Simulation summary

amorphous oxide of In and Ga in the atomic ratio 3:1, O atom (bonded to 4 In; 3.31 Å from the defect) at interstitial H (charge -1; as a hydroxyl; nearest metals Ga at 2.3 Å, Ga at 2.4 Å, In at 2.8 Å, In at 3.0 Å and In at 3.1 Å) by HSE06 on r2SCAN geometries (remark: such values missed their lab check; a learned potential made the glass; it may ionize in a larger cell; metals trap two of the electrons, and in HSE06 such forms are almost never as stable as charge +1) -> C_Q(¹⁷O) -2.31 MHz
amorphous In-Ga-Zn oxide (In:Ga:Zn = 5:1:6), O atom (bonded to 2 In and 2 Ga; 3.56 Å from the defect) at an O vacancy (charge 0; the missing O was bonded to 3 In; nearest metals In at 1.5 Å, In at 2.2 Å, In at 2.6 Å, In at 3.5 Å and Zn at 3.5 Å) by LAK on r2SCAN geometries (remark: such values missed their lab check; a learned potential made the glass; includes a lasting rearrangement of the glass) -> C_Q(¹⁷O) 3.33 MHz
amorphous oxide of In and Zn in the atomic ratio 2:1, O atom (bonded to 2 In and 2 Zn; 2.89 Å from the defect) at an O vacancy holding one H (charge -1; as H on metal; the missing O was bonded to 2 In and 1 Zn; nearest metals In at 1.4 Å, In at 2.0 Å, Zn at 3.1 Å, Zn at 3.2 Å and In at 3.7 Å) by r²SCAN (remark: such values missed their lab check; a learned potential made the glass; metals trap two of the electrons, and in HSE06 such forms are almost never as stable as charge +1; includes a lasting rearrangement of the glass) -> C_Q(¹⁷O) 2.37 MHz, quadrupolar asymmetry parameter ηQ 0.71
amorphous Ga-Zn oxide (Ga:Zn = 1:1), O atom (bonded to 2 Ga and 1 Zn; 2.96 Å from the defect) at an O vacancy holding two H (charge 0; as two H on metals; the missing O was bonded to 2 Ga and 1 Zn; nearest metals Ga at 1.8 Å, Zn at 2.0 Å, Zn at 3.0 Å, Zn at 3.1 Å and Ga at 3.2 Å) by r²SCAN (remark: such values missed their lab check; a learned potential made the glass; includes a lasting rearrangement of the glass; the sign means little, as η is near 1) -> C_Q(¹⁷O) 3.93 MHz, quadrupolar asymmetry parameter ηQ 1
amorphous In-Zn oxide (In:Zn = 1:2), O atom (bonded to 3 In and 1 Zn; 3.52 Å from the defect) at an O vacancy (charge +2; the missing O was bonded to 4 Zn; nearest metals Zn at 2.0 Å, Zn at 2.1 Å, Zn at 2.3 Å, Zn at 2.5 Å and Zn at 3.5 Å) by HSE06 on r2SCAN geometries (remark: such values missed their lab check; a learned potential made the glass; includes a lasting rearrangement of the glass) -> C_Q(¹⁷O) -2.56 MHz
amorphous oxide of In and Zn in the atomic ratio 5:1, O atom (bonded to 4 In; 2.70 Å from the defect) at an O vacancy holding one H (charge +1; as H on metal; the missing O was bonded to 4 In; nearest metals In at 2.0 Å, In at 2.3 Å, In at 2.5 Å, In at 2.9 Å and Zn at 3.4 Å) by HSE06 on r2SCAN geometries (remark: such values missed their lab check; a learned potential made the glass) -> C_Q(¹⁷O) 4.28 MHz
amorphous form of Ga₂O₃, O atom (bonded to 4 Ga; to 3 Ga without the defect; 3.77 Å from the defect) at an O vacancy with one H 2.4 Å away (charge -1; as H on metal; the missing O was bonded to 4 Ga; the metals nearest to the vacant site are Ga at 1.2 Å, Ga at 1.5 Å, Ga at 3.2 Å, Ga at 3.4 Å and Ga at 3.4 Å) by r²SCAN (remark: such values missed their lab check; a learned potential made the glass; metals trap two of the electrons) -> C_Q(¹⁷O) 2.75 MHz, quadrupolar asymmetry parameter ηQ 0.23
amorphous In-Ga oxide (In:Ga = 2:1), O atom (bonded to 4 In at 2.05 to 2.32 Å), defect-free, quenched sample 6 by LAK on r2SCAN geometries (remark: such values missed their lab check; a learned potential made the glass) -> C_Q(¹⁷O) 1.75 MHz
amorphous indium gallium zinc oxide with an atomic ratio of In:Ga:Zn = 2:1:3, O atom (bonded to 1 In, 1 Ga and 1 Zn; 2.66 Å from the defect) at interstitial H (charge -1; as H on metal; nearest metals Zn at 1.6 Å, Zn at 1.7 Å, Zn at 2.8 Å, Zn at 2.8 Å and Ga at 3.0 Å) by r²SCAN (remark: such values missed their lab check; a learned potential made the glass; usually not the lowest form at this charge) -> C_Q(¹⁷O) 5.08 MHz, quadrupolar asymmetry parameter ηQ 0.28
amorphous form of InGaZnO₄, O atom (bonded to 3 In and 1 Zn; 3.73 Å from the defect) at interstitial H (charge +1; as a hydroxyl; nearest metals Zn at 2.6 Å, In at 2.6 Å, Ga at 2.6 Å, In at 2.7 Å and Zn at 2.8 Å) by LAK on r2SCAN geometries (remark: such values missed their lab check; a learned potential made the glass; includes a lasting rearrangement of the glass) -> C_Q(¹⁷O) 1.38 MHz
amorphous In-Ga oxide (In:Ga = 1:2), O atom (bonded to 1 In and 2 Ga; to 2 In and 2 Ga without the defect; 3.15 Å from the defect) at interstitial H (charge +1; as a hydroxyl; nearest metals Ga at 2.3 Å, Ga at 2.4 Å, In at 2.8 Å, Ga at 3.0 Å and Ga at 3.0 Å) by HSE06 on r2SCAN geometries (remark: such values missed their lab check; a learned potential made the glass) -> C_Q(¹⁷O) 4.65 MHz
amorphous indium gallium zinc oxide with an atomic ratio of In:Ga:Zn = 3:2:1, O atom (bonded to 1 In and 2 Ga; 3.82 Å from the defect) at an O vacancy holding one H (charge +1; as H on metal; the missing O was bonded to 1 In, 1 Ga and 1 Zn; nearest metals Ga at 1.7 Å, In at 2.0 Å, Zn at 3.2 Å, Ga at 3.2 Å and In at 3.7 Å) by r²SCAN (remark: such values missed their lab check; a learned potential made the glass; includes a lasting rearrangement of the glass) -> C_Q(¹⁷O) 5.62 MHz, quadrupolar asymmetry parameter ηQ 0.15
amorphous indium gallium zinc oxide with an atomic ratio of In:Ga:Zn = 3:1:1, O atom (bonded to 3 In and 1 Ga; 2.88 Å from the defect) at interstitial H (charge -1; as H on metal; nearest metals Ga at 1.8 Å, In at 1.9 Å, Zn at 3.0 Å, In at 3.4 Å and In at 3.4 Å) by LAK on r2SCAN geometries (remark: such values missed their lab check; a learned potential made the glass; usually not the lowest form at this charge) -> C_Q(¹⁷O) -1.63 MHz
amorphous indium gallium zinc oxide with an atomic ratio of In:Ga:Zn = 1:2:1, O atom (bonded to 1 In, 1 Ga and 1 Zn; 2.19 Å from the defect) at interstitial H (charge +1; as a hydroxyl; nearest metals Ga at 2.5 Å, Ga at 2.5 Å, Zn at 2.9 Å, In at 3.0 Å and In at 3.9 Å) by HSE06 on r2SCAN geometries (remark: such values missed their lab check; a learned potential made the glass) -> C_Q(¹⁷O) 4.53 MHz
amorphous oxide of In and Ga in the atomic ratio 1:5, O atom (bonded to 2 Ga; 3.69 Å from the defect) at interstitial H (charge +1; as a hydroxyl; nearest metals Ga at 2.3 Å, Ga at 2.5 Å, Ga at 2.5 Å, Ga at 2.7 Å and Ga at 3.2 Å) by r²SCAN (remark: such values missed their lab check; a learned potential made the glass) -> C_Q(¹⁷O) -6.73 MHz, quadrupolar asymmetry parameter ηQ 0.56
amorphous indium gallium zinc oxide with an atomic ratio of In:Ga:Zn = 1:3:6, O atom (bonded to 1 Ga and 3 Zn; 3.26 Å from the defect) at interstitial H (charge -1; as H on metal; nearest metals In at 1.8 Å, Zn at 1.9 Å, Zn at 2.5 Å, Zn at 3.0 Å and Zn at 3.0 Å) by LAK on r2SCAN geometries (remark: such values missed their lab check; a learned potential made the glass; usually not the lowest form at this charge) -> C_Q(¹⁷O) -1.75 MHz
amorphous Ga-Zn oxide (Ga:Zn = 1:2), O atom (bonded to 1 Ga and 2 Zn; 3.11 Å from the defect) at interstitial H (charge +1; as a hydroxyl; nearest metals Zn at 2.3 Å, Zn at 2.5 Å, Ga at 2.6 Å, Zn at 2.8 Å and Ga at 2.9 Å) by HSE06 on r2SCAN geometries (remark: such values missed their lab check; a learned potential made the glass; includes a lasting rearrangement of the glass) -> C_Q(¹⁷O) 5.75 MHz
amorphous indium gallium zinc oxide with an atomic ratio of In:Ga:Zn = 1:4:1, O atom (bonded to 2 Ga and 1 Zn; to 2 Ga and 2 Zn without the defect; 3.24 Å from the defect) at interstitial H (charge -1; as a hydroxyl; nearest metals Zn at 2.7 Å, In at 2.7 Å, In at 3.1 Å, Zn at 3.2 Å and Ga at 3.3 Å) by r²SCAN (remark: such values missed their lab check; a learned potential made the glass; metals trap two of the electrons, and in HSE06 such forms are almost never as stable as charge +1; the sign means little, as η is near 1) -> C_Q(¹⁷O) 4.90 MHz, quadrupolar asymmetry parameter ηQ 0.90
amorphous oxide of Ga and Zn in the atomic ratio 5:1, O atom (bonded to 3 Ga; 1.75 Å from the defect) at an O vacancy with one H 3.9 Å away (charge +1; as H on metal; the missing O was bonded to 3 Ga; the metals nearest to the vacant site are Ga at 1.8 Å, Ga at 2.1 Å, Ga at 2.4 Å, Ga at 2.9 Å and Ga at 3.2 Å) by r²SCAN (remark: such values missed their lab check; a learned potential made the glass) -> C_Q(¹⁷O) 5.26 MHz, quadrupolar asymmetry parameter ηQ 0.74
amorphous oxide of In and Ga in the atomic ratio 1:1, O atom (bonded to 3 In; 3.16 Å from the defect) at interstitial H (charge -1; as H on metal; nearest metals Ga at 1.7 Å, Ga at 2.0 Å, In at 3.1 Å, In at 3.1 Å and In at 3.3 Å) by r²SCAN (remark: such values missed their lab check; a learned potential made the glass; usually not the lowest form at this charge) -> C_Q(¹⁷O) 6.10 MHz, quadrupolar asymmetry parameter ηQ 0.38
amorphous Ga-Zn oxide (Ga:Zn = 1:5), O atom (bonded to 4 Zn at 1.95 to 2.07 Å), defect-free, quenched sample 6 by r2SCAN with semicore states (remark: such values missed their lab check; a learned potential made the glass) -> C_Q(¹⁷O) -1.67 MHz
amorphous indium gallium zinc oxide with an atomic ratio of In:Ga:Zn = 10:1:1, O atom (bonded to 2 In and 1 Zn; 3.26 Å from the defect) at an O vacancy (charge 0; the missing O was bonded to 3 In and 1 Zn; nearest metals In at 2.1 Å, In at 2.1 Å, Zn at 2.6 Å, In at 2.9 Å and Zn at 3.7 Å) by LAK on r2SCAN geometries (remark: such values missed their lab check; a learned potential made the glass) -> C_Q(¹⁷O) -4.86 MHz
amorphous indium gallium zinc oxide with an atomic ratio of In:Ga:Zn = 1:1:2, O atom (bonded to 2 Ga and 1 Zn; 2.85 Å from the defect) (the higher in coupling of 2 such) at interstitial H (charge -1; as a hydroxyl; nearest metals Zn at 2.5 Å, Ga at 2.5 Å, Zn at 2.6 Å, Ga at 2.7 Å and Zn at 2.8 Å) by HSE06 on r2SCAN geometries (remark: such values missed their lab check; a learned potential made the glass; metals trap two of the electrons, and in HSE06 such forms are almost never as stable as charge +1; includes a lasting rearrangement of the glass) -> C_Q(¹⁷O) 6.17 MHz
amorphous In-Ga-Zn oxide (In:Ga:Zn = 2:3:1), O atom (bonded to 1 In, 1 Ga and 2 Zn; 2.53 Å from the defect) at interstitial H (charge -1; as H on metal; nearest metals In at 1.8 Å, Zn at 1.9 Å, Ga at 2.3 Å, In at 2.6 Å and In at 3.5 Å) by r²SCAN (remark: such values missed their lab check; a learned potential made the glass; usually not the lowest form at this charge; includes a lasting rearrangement of the glass) -> C_Q(¹⁷O) -2.97 MHz, quadrupolar asymmetry parameter ηQ 0.87